Relaxed structures from a DFT study of Re on Ta's site at the 1/2⟨111⟩ edge dislocation in Ta (Im-3m)

They can include metastable forms and reference structures, such as a clean host or a free molecule. Learned potentials proposed many of the starting structures, and made any amorphous part.

The defect in the perfect supercell (ReTa215), relaxed in PBEsol with the first 40 atoms held:
216
Lattice="22.7373 0 0 11.3687 20.8855 4.0194 0 0 8.0389" pbc="T T T"
Ta 14.211 0 0
Ta 15.158 0 2.68
Ta 15.158 9.283 2.68
Ta 9.474 13.924 2.68
Ta 12.316 13.924 2.68
Ta 15.158 13.924 2.68
Ta 18 13.924 2.68
Ta 14.211 2.321 4.019
Ta 14.211 6.962 4.019
Ta 14.211 11.603 4.019
Ta 22.737 16.244 4.019
Ta 25.58 16.244 4.019
Ta 28.422 16.244 4.019
Ta 13.263 0 5.359
Ta 13.263 9.283 5.359
Ta 10.421 13.924 5.359
Ta 13.263 13.924 5.359
Ta 16.106 13.924 5.359
Ta 18.948 13.924 5.359
Ta 24.632 18.565 5.359
Ta 27.474 18.565 5.359
Ta 12.316 11.603 6.699
Ta 15.158 11.603 6.699
Ta 20.843 16.244 6.699
Ta 23.685 16.244 6.699
Ta 26.527 16.244 6.699
Ta 29.369 16.244 6.699
Ta 14.211 9.283 8.039
Ta 11.369 13.924 8.039
Ta 14.211 13.924 8.039
Ta 17.053 13.924 8.039
Ta 25.58 18.565 8.039
Ta 13.263 11.603 9.379
Ta 16.106 11.603 9.379
Ta 21.79 16.244 9.379
Ta 24.632 16.244 9.379
Ta 27.474 16.244 9.379
Ta 30.316 16.244 9.379
Ta 23.685 18.565 10.719
Ta 26.527 18.565 10.719
Ta 0.005 0.007 0.001
Ta 8.522 0.003 0
Ta 17.055 0.002 0
Ta 19.899 0.004 0
Ta 7.575 2.323 1.335
Ta 10.418 2.321 1.338
Ta 13.263 2.322 1.338
Ta 16.108 2.321 1.34
Ta 18.954 2.325 1.34
Ta 21.803 2.327 1.34
Ta 1.915 2.373 1.314
Ta 4.746 6.971 1.347
Ta 13.263 6.961 1.339
Ta 16.108 6.962 1.341
Ta 18.954 6.958 1.34
Ta 21.802 6.956 1.339
Ta 4.746 2.309 1.351
Ta 3.769 4.641 2.629
Ta 0.952 0.016 2.676
Ta 3.786 0.009 2.681
Ta 6.631 0.001 2.682
Ta 9.473 0 2.68
Ta 12.315 0.001 2.679
Ta 18.003 0.003 2.679
Ta 20.846 0.002 2.678
Ta 6.622 4.64 2.669
Ta 9.469 4.641 2.674
Ta 12.313 4.641 2.679
Ta 15.159 4.642 2.679
Ta 18.007 4.642 2.682
Ta 20.853 4.642 2.679
Ta 23.681 4.64 2.705
Ta 6.63 9.281 2.681
Ta 9.473 9.282 2.68
Ta 12.315 9.281 2.68
Ta 18.003 9.281 2.679
Ta 20.847 9.28 2.677
Ta 23.691 9.266 2.675
Ta 26.526 9.274 2.68
Ta 20.843 13.924 2.679
Ta 23.686 13.921 2.679
Ta 26.527 13.92 2.679
Ta 29.368 13.922 2.68
Ta 2.842 2.333 4.019
Ta 5.677 2.326 4.02
Ta 8.518 2.322 4.017
Ta 11.365 2.322 4.019
Ta 17.057 2.322 4.02
Ta 19.903 2.323 4.021
Ta 22.743 2.326 4.019
Ta 25.58 6.949 4.019
Ta 5.678 6.957 4.018
Ta 8.518 6.959 4.018
Ta 11.364 6.96 4.019
Ta 17.057 6.961 4.02
Ta 19.903 6.96 4.021
Ta 22.744 6.957 4.018
Ta 8.524 11.601 4.02
Ta 11.367 11.602 4.02
Ta 17.054 11.603 4.019
Ta 19.898 11.601 4.019
Ta 22.739 11.601 4.016
Ta 25.58 11.595 4.019
Ta 28.421 11.601 4.021
Ta 11.369 16.247 4.018
Ta 14.21 16.248 4.019
Ta 17.051 16.247 4.02
Ta 19.895 16.245 4.019
Ta 31.264 16.245 4.02
Ta 4.74 4.642 5.333
Ta 1.896 0.009 5.358
Ta 4.73 0.017 5.363
Ta 7.575 0.002 5.361
Ta 10.419 0.002 5.359
Ta 16.106 0.001 5.359
Ta 18.948 0 5.358
Ta 21.791 0.001 5.357
Ta 7.568 4.641 5.36
Ta 10.415 4.641 5.356
Ta 13.263 4.641 5.359
Ta 16.108 4.642 5.359
Ta 18.952 4.642 5.365
Ta 21.799 4.642 5.369
Ta 24.652 4.641 5.41
Ta 7.575 9.28 5.36
Ta 10.418 9.28 5.36
Ta 16.106 9.282 5.359
Ta 18.948 9.283 5.358
Ta 21.791 9.281 5.356
Ta 24.635 9.273 5.357
Ta 27.469 9.266 5.362
Ta 7.579 13.924 5.359
Ta 21.791 13.922 5.358
Ta 24.633 13.92 5.36
Ta 27.474 13.921 5.359
Ta 10.423 18.568 5.358
Ta 13.264 18.574 5.359
Ta 16.104 18.572 5.361
Ta 18.948 18.564 5.361
Ta 21.79 18.565 5.359
Ta 30.318 18.567 5.359
Ta 6.619 2.326 6.7
Ta 9.467 2.324 6.698
Ta 12.313 2.321 6.698
Ta 15.158 2.322 6.699
Ta 18.004 2.322 6.7
Ta 20.847 2.324 6.703
Ta 23.675 2.311 6.69
Ta 3.768 2.374 6.725
Ta 3.769 6.91 6.724
Ta 6.618 6.955 6.698
Ta 9.467 6.957 6.698
Ta 12.314 6.961 6.698
Ta 15.158 6.961 6.7
Ta 18.004 6.961 6.7
Ta 20.846 6.959 6.703
Ta 23.675 6.972 6.688
Ta 6.629 11.6 6.7
Ta 9.472 11.601 6.699
Ta 18.001 11.603 6.699
Ta 20.843 11.604 6.697
Ta 23.686 11.596 6.698
Ta 26.526 11.594 6.699
Ta 9.474 16.244 6.699
Ta 12.316 16.247 6.699
Ta 15.157 16.248 6.698
Ta 17.999 16.246 6.7
Ta 2.841 0.015 8.039
Ta 5.678 0.006 8.038
Ta 11.367 0.002 8.038
Re 2.841 4.641 8.038
Ta 5.621 4.64 8.035
Ta 8.509 4.641 8.037
Ta 11.364 4.641 8.037
Ta 14.211 4.641 8.039
Ta 17.058 4.642 8.04
Ta 19.912 4.642 8.041
Ta 22.8 4.642 8.042
Ta 5.68 9.275 8.037
Ta 8.522 9.278 8.038
Ta 11.366 9.281 8.038
Ta 17.055 9.281 8.04
Ta 19.9 9.28 8.038
Ta 22.743 9.276 8.039
Ta 25.58 9.267 8.038
Ta 8.526 13.923 8.039
Ta 19.896 13.923 8.039
Ta 22.739 13.921 8.038
Ta 25.58 13.92 8.039
Ta 28.421 13.921 8.04
Ta 11.369 18.567 8.036
Ta 14.21 18.573 8.039
Ta 17.052 18.567 8.042
Ta 19.893 18.567 8.039
Ta 22.736 18.565 8.039
Ta 28.423 18.566 8.038
Ta 31.266 18.566 8.039
Ta 24.653 6.909 9.352
Ta 7.574 6.959 9.374
Ta 10.417 6.96 9.377
Ta 7.579 11.603 9.379
Ta 10.421 11.603 9.379
Ta 18.95 11.601 9.379
Ta 21.793 11.599 9.377
Ta 24.633 11.594 9.379
Ta 27.474 11.596 9.379
Ta 10.422 16.246 9.378
Ta 13.264 16.248 9.379
Ta 16.104 16.247 9.379
Ta 18.948 16.244 9.379
Ta 12.316 18.572 10.717
Ta 15.157 18.574 10.718
Ta 17.997 18.568 10.72
Ta 20.84 18.567 10.718
Ta 29.369 18.565 10.718
Ta 32.211 18.564 10.719
